* an isolated pair of neutral Co and Sr atoms, lowest electronic state found, positive if the Sr end is positive: scalar-relativistic r2SCAN dipole moment (0.25 Å apart) 6.25 D, dipole moment (0.3 Å apart) 3.08 D, dipole moment (0.35 Å apart) 3.19 D, dipole moment (0.4 Å apart) 2.81 D, dipole moment (0.45 Å apart) 2.72 D, dipole moment (0.5 Å apart) 0.97 D
* (20-25) twin boundary of WC-structured MoP: RPBE (remark: not checked against measurements; a lower structure may exist; may depend on the cell's size) work of separation 2.80 J/m²
* a-SiO2 with a surface OH coverage of 4.1 per nm², (cyclopentadienyl)tris(dimethylamido)hafnium adsorbed, 1.45 nm² cell, gas at 10 Pa: transition-state theory on r2SCAN+rVV10 (remark: not checked against measurements; one patch of a glass that a learned potential made; the slab has a lower form) log10 of the equilibrium fractional coverage by the intact molecule, ignoring reactions (250 °C) -4.9
* V_Hf on the Hf/Si-terminated (001) surface of FeB-type HfSi, ideal cut, lowest-energy termination: PBEsol (remark: the same calculation in r2SCAN missed its lab check on pure metals' adatoms; this ideal face wouldn't be stable in equilibrium) migration barrier (along [010]) 1.76 eV, activation energy of diffusion, formation plus migration (along [010], stoichiometric crystal at 300 °C) 2.44 eV
* scission of surface-bound Al(CH3)3 into surface-bound Al(CH3)2 and CH3 on the Al termination of θ-CuAl2(001): rev-vdW-DF2 Al-C distance in the transition state (breaking bond) 2.66 Å, magnitude of the transition state's imaginary frequency (rigid slab) 103 cm-1, net Bader charge on the adsorbate in the transition state -0.43 e, zero-point correction to the forward barrier 0.01 eV
* the aqueous cleavage of the Si-O bond of Si(OH)3-OSn(OH)3 (a cluster model of a silicate of Sn) by HF with H3O⁺, 3 further explicit waters, etchant at 1 mol/L, its parts already together, associative path: ωB97M-V/C-PCM//B3LYP-D4 (remark: this method missed its lab check; includes the metal's uptake of water; the metal may hold too few waters; forms with a further bridge, which can be much lower, were left out) Gibbs energy of the product complex relative to the separated reactants (25 °C) -71.1 kJ/mol
* first transition state in the aqueous cleavage of the Si-O bond of Si(CH(CH3)2)(OH)2-OSiH3 (a cluster model of a low-k film or a silane's monolayer) by water (helped by H3PO4), 3 further explicit waters, etchant at 1 mol/L, associative path; at this point: Si-O forms and H transfer: B3LYP-D4/C-PCM Si-O distance (bond to the leaving group) 1.810 Å, magnitude of the imaginary frequency 457 cm-1, Si-O distance (forming bond) 2.106 Å, angle between the forming bond and the bond to the leaving group 172 degrees
* S-site B in free-standing 2H-WS2 single layer: HSE06 (remark: a lower bound, as the guest's own compounds aren't counted; not checked against measurements) formation energy when neutral (W-rich, with B from α-B) 2.92 eV, formation energy when neutral (S-rich, with B from α-B) 4.29 eV
* HfCp2Me2 adsorbed on Si(100)-(2×1), with one Cl on each dimer atom, coverage 0.85 per nm², intact: HSE06-D3//r2SCAN+rVV10 (remark: not checked against measurements; at best metastable, as a reacted form is lower in r2SCAN+rVV10) adsorption energy (negative if bound) -0.57 eV
* m-hafnium(IV) oxide, substitutional Ir on the Hf site, net spin 1 μB at charge -4 and 0 μB at charge -5, in a metastable form at charge -5: HISS (remark: one charge is never the lowest (negative U); an unsure charge correction; this method missed its lab check) transition level above valence band (-4/-5) 6.09 eV, transition level below conduction band (-4/-5) 0.49 eV
* the reaction TaBr5* + AlH3* → AlH3Br* + TaBr4* on Al-terminated Al3Ta(110): harmonic transition-state theory on RPBE//rev-vdW-DF2 log10 of the forward rate constant in s⁻¹ (200 °C, per site at unit coverages) 1.3, log10 of the forward rate constant in s⁻¹ (300 °C, per site at unit coverages) 3.4, log10 of the forward rate constant in s⁻¹ (400 °C, per site at unit coverages) 4.8, log10 of the backward rate constant in s⁻¹ (300 °C, per site at unit coverages) -5.9
* AlH3(N(CH3)3) adsorbed on the Co(0001) surface: optB88-vdW//rev-vdW-DF2 (remark: the same calculation in rev-vdW-DF2 missed its lab check) adsorption energy (negative if bound) -2.74 eV, formation energy (against Al(s), CH4(g), NH3(g) and H2(g)) -0.36 eV
* C substituting for Si at the Σ3 (112)[1-10] symmetric tilt grain boundary in fluorite CoSi2, 0.96 solute atoms per nm²: LAK + Landauer transport (remark: the same calculation in r2SCAN missed its lab check on pure metals' clean boundaries; may not be converged) specific resistance added to the clean boundary's 0.13 fΩ m², specific resistance 1.94 fΩ m², mean electron reflection probability 61.0 %, Landauer conductance per area 0.3146 ×10¹⁵ S/m²
* substitutionally doped 2H-MoSe2 (P63/mmc, P on Se, site fraction 6.25%, N_P = 2.0×10²¹ cm⁻³), bulk layered crystal, periodic array of neutral dopants, at the undoped r2SCAN+rVV10 lattice, no spin-orbit coupling: r2SCAN on r2SCAN+rVV10 geometries (remark: not checked against measurements; its carriers are neither clearly free nor bound; the valence band edge is ill-defined) shift on doping of the lowest level into which the valence band edge splits -0.478 eV, spectral weight of the lowest level into which the valence band edge splits 26 %, shift on doping of the second-lowest level into which the valence band edge splits 0.377 eV, spectral weight of the second-lowest level into which the valence band edge splits 70 %
* adsorbate-free Mo(110) surface, ordered monolayer of the sulfonic acid C4H10O3S (R-SO3H → RSO3* + ½ H2, R = butyl), 3.58 molecules per nm², 1 per cell: optB88-vdW on rev-vdW-DF2 geometries (remark: this kind of calculation missed its lab check; such changes were mostly too negative; noisy by about 0.05 eV) change in work function on coating -2.63 eV
* CH2CCH2 on Ru(0001): detailed balance with unit sticking on optB88-vdW//rev-vdW-DF2 (remark: the same calculation in rev-vdW-DF2 missed its lab check on binding energies) log10 of the desorption rate constant in s⁻¹ (200 °C) -8.0, log10 of the desorption rate constant in s⁻¹ (300 °C) -3.6, log10 of the desorption rate constant in s⁻¹ (400 °C) -0.5
* RhH(CO)2 adsorbed on Al/Rh-terminated RhAl(110): rev-vdW-DF2 shortest bond from adsorbate Rh to surface Al 2.39 Å, shortest bond from adsorbate Rh to surface Rh 2.77 Å, shortest bond from adsorbate C to surface Rh 2.15 Å, shortest bond from adsorbate H to surface Rh 1.76 Å, longest Rh-C bond length within the adsorbate 1.98 Å, longest C-O bond length within the adsorbate 1.17 Å
* Al3Pd2 in P-3m1, no. 164, Al_Pd-V_Pd pair: r2SCAN (remark: not checked against measurements) binding energy (positive if they attract) (Pd vacancy and Al on Pd's site) 0.20 eV
* FeSi-type ruthenium monosilicide in P2_13, no. 198, substitutional I on the Si site: HSE06 (remark: a charge may not be stable; a further charge may be stable; this method missed its lab check) highest stable charge 3 e
* amorphous In-Ga-Zn oxide (In:Ga:Zn = 3:1:1), 42 In atoms, defect-free, quenched sample 3: r2SCAN (remark: such values missed their lab check, which had only other elements; a learned potential made the glass) mean size of the quadrupole coupling C_Q of ¹¹⁵In (over all) 195 MHz, mean size of the quadrupole coupling C_Q of ¹¹⁵In (over the 18 bonded to 5 O) 213 MHz, mean size of the quadrupole coupling C_Q of ¹¹⁵In (over the 23 bonded to 6 O) 180 MHz
* the reaction CH2CHCH2O* → CH2CHCH2* + O* on Rh(111): rev-vdW-DF2 C-O distance in the transition state (breaking bond) 2.04 Å, magnitude of the transition state's imaginary frequency (rigid slab) 366 cm-1, net Bader charge on the adsorbate in the transition state -0.60 e, zero-point correction to the forward barrier -0.08 eV
* HfF4 on the 0.5 ML threefold-O (2×1) precovered W(110) surface, coverage 0.88 per nm², intact: rev-vdW-DF2 shortest bond from adsorbate Hf to surface O 2.28 Å
* amorphous In-Ga-Zn oxide (In:Ga:Zn = 3:1:2), O atom (bonded to 2 In and 1 Zn; 1.67 Å from the defect) at interstitial H (charge +1; as a hydroxyl; nearest metals Zn at 2.3 Å, Zn at 2.3 Å, In at 2.6 Å, In at 2.9 Å and In at 3.0 Å): LAK on r2SCAN geometries (remark: such values missed their lab check; a learned potential made the glass) quadrupole coupling C_Q of ¹⁷O 4.08 MHz
* gas-phase ion-pair formation e⁻ + TaMe → Ta⁺ + CH3⁻ + e⁻: r2SCAN-D4//ωB97X-D3(BJ) (remark: not checked against measurements; an atom's spin-orbit lowering may be too small) thermochemical threshold energy at 0 K 9.87 eV
* Mg atom inserted into amorphous SiO2, charge +2, Fermi level at mid-gap, mean over cells' lowest sites: DD-PBE0 on r2SCAN geometries (remark: not checked against measurements; a learned potential made the glass) solution energy (against a free Mg atom) -2.81 eV
* clean (111) surface of Ir, reaction ZnEt* → Zn* + Et* (further dissociation; following ZnEt2 → ZnEt* + Et*; the grafted Zn is bonded to three Ir of the surface), 1.02 nm² cell: r2SCAN+rVV10 Bader charge of the reacting Ir atom at the transition state 0.06 e, Bader charge of the reacting Zn atom at the transition state 0.54 e, Bader charge of the reacting C atom at the transition state -0.13 e
* beta-gallium sesquioxide in C2/m, no. 12, O self-interstitial adjacent to substitutional Si on the Ga site, charge -1, on the Ga site with 4 O at 1.84 to 1.87 Å, atom: Ga with 5 O at 1.87 to 1.99 Å, 1.9 Å from the defect: PBEsol ΔSCF on r2SCAN geometries (remark: such values missed their lab check, which had only other elements) core-level Ga 2p binding-energy shift (relative to the same site in the perfect crystal) -0.70 eV, core-level Ga 2p binding-energy shift (relative to the mean over Ga's sites in the perfect crystal) -0.64 eV
* hydrogenated amorphous carbon (a-C:H) with 36% H (modelled as C96H54), reaction C=C + HF → C(F)-CH of one molecule with one C=C bond, at one 1.34 Å bond picked for a low transition state, with the attacked C bonded to 3 C, and the double bond's other C to 1 H and 2 C at angles of 116° and 128° to the bond: r2SCAN on r2SCAN+rVV10 geometries (remark: barely checked against measurements; the glass is a bond-switching model; probably about 0.2 eV too low, to judge by coupled cluster on molecules) transition-state energy (relative to the free gas and the empty glass) 0.68 eV, activation barrier (from the molecule's lowest state beside the bond) 0.94 eV
* AlMe2(OiPr) adsorbed on bare AlN(10-10), coverage 0.59 per nm², intact: r2SCAN+rVV10 (remark: at best metastable, as a reacted form is lower in r2SCAN+rVV10) net Bader charge on the adsorbate -0.08 e, vacuum level shift on adsorption -0.04 eV
* GaCl3 adsorbed on bare anatase TiO2(101), coverage 0.86 per nm², intact: r2SCAN+rVV10 shortest bond from adsorbate Cl to surface Ti 2.69 Å, shortest bond from adsorbate Ga to surface O 1.87 Å, largest change in Ga-Cl bond length on adsorption 0.116 Å
* fluorinated wurtzite ZnO(10-10) with 11.9 F/nm², ligand transfer F* + BCl3 → Cl* + BFCl2, which hands Cl to a top Zn atom (originally bonded to 4 F and 1 O), 1.34 nm² cell: ωB97M-V//r2SCAN+rVV10 (remark: not checked against measurements; the surface is metastable, as it has a lower form) adsorption energy before reaction (negative if bound) -1.10 eV, reaction energy (from the separated reactants to the separated products) -1.14 eV, reaction energy (from the separated reactants to the adsorbed products, before desorption) -1.56 eV, desorption energy of the gaseous product 0.42 eV
* splitting of the Ge-Ge bond by aqueous F⁻ in the GeH(GeH3)(OH)-GeH3 cluster representing germanium, 3 further explicit waters, etchant at 1 mol/L, direct path with no adduct: ωB97M-V/C-PCM//B3LYP-D4 (remark: this method missed its lab check; ωB97M-V's barriers for Ge and SiGe are far above those from measured etch rates) Gibbs energy barrier at 25 °C (largest rise from the reactants or any minimum reached first) 115.1 kJ/mol, log10 of the Eyring rate per bond in s⁻¹ (25 °C, 1 mol/L of etchant) -7.4